Simulation summary

Calculations on LuAgSe2 in P212121 with r²SCAN yield a root mean square displacement (RMSD) of Ag along the crystallographic a axis at 298 K of 0.223 Å, an rms vibrational amplitude of Ag in the b direction at 298 K of 0.131 Å, a square root of the c-axis mean-square displacement (MSD) of Ag at 298 K of 0.143 Å, a root mean square displacement (RMSD) of Lu along the crystallographic a axis at 298 K of 0.093 Å, an rms vibrational amplitude of Lu in the b direction at 298 K of 0.103 Å and a square root of the c-axis mean-square displacement (MSD) of Lu at 298 K of 0.097 Å.
Calculations on Ti4AgAu in P4/mmm with r²SCAN yield a V_zz at the Au nucleus of -16.8 ×10²¹ V/m², a (V_xx − V_yy)/V_zz at the Au site of 0.00, a magnitude of the Au quadrupole coupling constant of 223 MHz and a highest pure quadrupole resonance frequency of gold of 111 MHz.
With r²SCAN+SOC, we obtain for ZnCo2Ti3 in P4/mmm, #123 a magnetocrystalline anisotropy constant of -0.069 MJ/m³ and a magnetic anisotropy energy (MAE) of -0.018 meV per magnetic atom.
Calculations on CeNa2SbTe4 in P2/m, #10 with r²SCAN+rVV10 yield a Bader partial charge averaged over Na sites of 0.85 e, a Bader partial charge averaged over Ce sites of 1.69 e, a Bader partial charge averaged over Sb sites of 0.75 e and a Bader partial charge averaged over Te sites of -1.03 e.
Calculations on MnCuFrF6 in P-1, #2 with r²SCAN+U yield a V_zz at the Fr nucleus of 4.36 ×10²¹ V/m² and a (V_xx − V_yy)/V_zz at the Fr site of 0.53.
With r²SCAN, we obtain for Ba3SrAm2Ir2O12 in P-4 a V_zz at the Ir nucleus of -3.82 ×10²¹ V/m² and a (V_xx − V_yy)/V_zz at the Ir site of 0.64.
With r²SCAN+rVV10, we obtain for GaLaBa in P4/nmm, #129 a Bader partial charge averaged over Ba sites of 0.71 e, a Bader partial charge averaged over La sites of 0.83 e and a Bader partial charge averaged over Ga sites of -1.54 e.
With r²SCAN, we obtain for the Mössbauer signal from 197Au nuclei in AuMn4GeC2 in P-6m2, #187 an Au quadrupole splitting of -1.65 mm/s, a V_zz at the Au nucleus of -15.6 ×10²¹ V/m² and a (V_xx − V_yy)/V_zz at the Au site of 0.00.
Calculations on Al3IrMg2 in P6_3/mmc, #194 with r²SCAN yield a magnitude of the Ir quadrupole coupling constant of 379 MHz and a highest pure quadrupole resonance frequency of iridium of 189 MHz.
With r²SCAN, we obtain for GaIr2Sc in P4/mmm, #123 a magnitude of the Ir quadrupole coupling constant of 385 MHz and a highest pure quadrupole resonance frequency of iridium of 196 MHz.
Calculations on Pt6MnCr in P4/mmm, #123 with r²SCAN+SOC yield a m_L(Cr) with spins along the c direction of 0.096 Bohr magnetons, a m_L(Mn) with spins along the c direction of 0.032 Bohr magnetons, a m_orb(Cr) for M ∥ [110] of 0.112 Bohr magnetons and a m_orb(Mn) for M ∥ [110] of 0.032 Bohr magnetons.
Calculations on Hg2Ge2AsP3 in C2 with r²SCAN yield an rms atomic displacement of mercury per Cartesian direction at 298 K of 0.138 Å, an rms atomic displacement of germanium per Cartesian direction at 298 K of 0.089 Å, an rms atomic displacement of arsenic per Cartesian direction at 298 K of 0.098 Å and an rms atomic displacement of phosphorus per Cartesian direction at 298 K of 0.096 Å.
With r²SCAN+SOC, we obtain for Ti4TaFe5 in P4/mmm a magnetocrystalline anisotropy constant of 0.13 MJ/m³ and a magnetic anisotropy energy (MAE) of 0.051 meV per magnetic atom.
Calculations on C14H14O5 in P-1, #2 with r²SCAN+rVV10 shifted to the HSE06 gap yield an Abbe number of 4.8.
Calculations on IrRuF6 in P312, #149 with r²SCAN yield a magnitude of the Ir quadrupole coupling constant of 21.6 MHz and a highest pure quadrupole resonance frequency of iridium of 10.8 MHz.
Calculations on PtZr3C in Cmcm, #63 with r²SCAN yield a V_zz at the Pt nucleus of 32.0 ×10²¹ V/m² and a (V_xx − V_yy)/V_zz at the Pt site of 0.61.